According to DFT-r2SCAN, MgZn3Te4 (No. 215) has an E_mix (ref. ZnTe and MgTe, both F-43m) of 15.50 meV/atom.